HSE06 on r2SCAN geometries run on amorphous In-Ga-Zn oxide (In:Ga:Zn = 2:3:1), Ga atom (neighbours O at 1.79, 1.82, 1.88 and 1.96 Å; nearest metal In at 2.93 Å; 3.06 Å from the defect) at an O vacancy (charge +2; the missing O was bonded to 1 In, 1 Ga and 1 Zn; nearest metals In at 2.8 Å, Zn at 2.9 Å, Ga at 3.1 Å, In at 3.3 Å and Ga at 3.5 Å) (remark: such values missed their lab check; a learned potential made the glass; includes a lasting rearrangement of the glass) finished: ⁷¹Ga C_Q = 29.9 MHz, electric-field-gradient (EFG) asymmetry η = 0.88